First-principles data

Within scalar-relativistic PBE0, a single gas-phase pair of neutral Br and Pd atoms (lowest electronic state found, spin-unrestricted) (remark: unlike r2SCAN's) is found to have a net number of unpaired spins at a separation of 0.35 Å of 3.
Within scalar-relativistic r²SCAN, a single gas-phase pair of neutral Li atoms (lowest electronic state found, spin-unrestricted) is found to have a net number of unpaired spins at a separation of 2 Å of 0.00 and a net number of unpaired spins at a separation of 2.2 Å of 0.00.
Within scalar-relativistic r²SCAN, a single gas-phase pair of neutral As atoms (lowest electronic state found, spin-unrestricted) is found to have a net number of unpaired spins at a separation of 0.25 Å of 0.00, a net number of unpaired spins at a separation of 0.3 Å of 2, a net number of unpaired spins at a separation of 0.35 Å of 2, a net number of unpaired spins at a separation of 0.4 Å of 2, a net number of unpaired spins at a separation of 0.45 Å of 2 and a net number of unpaired spins at a separation of 0.5 Å of 2.
a single gas-phase pair of neutral Be and N atoms (lowest electronic state found, spin-unrestricted) was studied in scalar-relativistic r²SCAN, where its net number of unpaired spins at a separation of 1.2 Å equals 1.